Simulation summary

bare TiN(100), reaction HfCl4 → HfCl3* + Cl*, 1.16 nm² cell, gas at 10 Pa by transition-state theory on r2SCAN+rVV10 (remark: this method missed its lab check on sticking probabilities) => Arrhenius activation energy of the surface reaction starting from the adsorbed state at 250 °C 1.63 eV, log10 of the prefactor of the reaction from the adsorbed state in s⁻¹ at 250 °C 13.5, log10[k(250 °C)/s⁻¹] for the adsorbed precursor state reacting -2.2, log10 of the reverse rate constant in s⁻¹ at 250 °C 11.2, log10(forward TOF / s⁻¹) at 250 °C, without the back reaction -2.2
rearranged form of amorphous SiO2 with F, one impact of a neutral 25 eV Ar atom, incident along the normal, on a line that passes 0.81 Å from F at the top and 1.47 Å from Si 1.3 Å below the top, slab at 0 K, depths below the host's highest atom, negative above it by r2SCAN molecular dynamics (remark: the total energy wasn't well conserved; one trajectory, not a mean; a learned potential made the glass) => kinetic energy of the projectile at t = 1.2 fs 25.01 eV, kinetic energy of the projectile at t = 7.1 fs 24.86 eV, kinetic energy of the projectile at t = 13.1 fs 23.25 eV, kinetic energy of the projectile at t = 19.6 fs 15.26 eV, kinetic energy of the projectile at t = 21.1 fs 13.17 eV, kinetic energy of the projectile at t = 27.9 fs 9.76 eV
wet-etch step in which HF and H₃O⁺ in water jointly break the Si-O bond of the SiO₂ cluster model Si(OH)₂F-OSi(OH)₃, 3 further explicit waters, etchant at 1 mol/L, its parts already together, associative path by PBE0-D3(BJ)/SMD//B3LYP-D4 (remark: this method missed its lab check) => ΔG‡ at 25 °C (maximum rise in G from the reactants or any prior minimum) 39.6 kJ mol⁻¹, log10(k_Eyring/s⁻¹) per bond at 25 °C with 1 mol/L pre-associated etchant 5.8
dissociative attachment of a free electron to TaO(OH) (gas phase, products Ta(OH)⁻ and O) by CCSD(T)//ωB97X-D3(BJ) (remark: not checked against measurements) => 0 K thermochemical threshold energy 7.69 eV
Al(N(CH3)2)(acac) adsorbed on Al/Ir-terminated IrAl(110), acac: acetylacetonate by r2SCAN+rVV10//rev-vdW-DF2 (remark: the same calculation in rev-vdW-DF2 missed its lab check) => formation energy relative to Al(s), CH₄(g), H₂O(g), NH₃(g) and H₂(g) 3.03 eV
Σ19 (331)[1-10] symmetric tilt grain boundary in L12 Al3Sc by LAK + Landauer transport (remark: the same calculation in r2SCAN missed its lab check on pure metals' clean boundaries) => area-specific resistance 1.70 fΩ m², R̄ 48.9 %, G/A (Landauer) 0.2876 ×10¹⁵ S/m²
HF/Ge(100) at a coverage of 4.7 HF per nm², starting from the clean p(2×2) buckled-dimer surface, 1.28 nm² cell by HSE06//r2SCAN+rVV10 (remark: a rebuilt layer, which a real surface needn't reach; r2SCAN+rVV10 missed its lab check on level shifts) => E_vac(modified) − E_vac(unmodified), each relative to the potential deep in the slab 0.56 eV
CuAu-I GaAlAs₂, Ta interstitial defect, an ordered alloy by r2SCAN with HSE06 band edges (remark: a lower state may be missing; spin-orbit coupling matters here, and is left out; less sure for a partly filled d or f shell) => (2+/+) CTL above the VBM 0.85 eV, (2+/+) CTL below the CBM 0.99 eV, (+/0) CTL above the VBM 1.27 eV, (+/0) CTL below the CBM 0.58 eV
clean (110) facet of Mo, reaction Si(OH)(OtBu)3 → C12H27O4Si* + H* (by O-H scission; Si(OH)(OtBu)3 = tris(tert-butoxy)(hydroxy)silane), 1.12 nm² cell, gas at 10 Pa by transition-state theory on rev-vdW-DF2//r2SCAN+rVV10 (remark: this method missed its lab check on sticking probabilities; crowded by its periodic images; the adsorbed molecule has a nearly broken bond; with estimated vibrations) => Arrhenius activation energy of the surface reaction starting from the adsorbed state at 250 °C 0.24 eV, log10[k(250 °C)/s⁻¹] for the adsorbed precursor state reacting 10.6
(2×2)-O_hcp/Ru(0001) at θ_O = 0.25, Cl atom (bonded to 3 Ru of the surface) of reacted MoOCl4 (split into Cl3MoO (on O and Ru) and Cl (on Ru)), coverage 0.99 per nm² by RPBE ΔSCF on r2SCAN+rVV10 geometries (remark: its lab check passed, but had no case like this; other products may be lower) => Cl 2p3/2 core-level binding energy relative to EF (calibrated against one experimental peak) 198.51 eV
the gas-phase ion-pair formation e⁻ + ZnMe(GeH3) → Zn(GeH3)⁺ + CH3⁻ + e⁻ by PBE0-D3(BJ)//ωB97X-D3(BJ) (remark: not checked against measurements) => 0 K thermochemical threshold energy 9.83 eV
AlF₂ on Al-terminated γ-TiAl(110) by rev-vdW-DF2 (remark: this method missed its lab check) => formation energy referenced to solid Al and gas-phase HF and H₂ -3.94 eV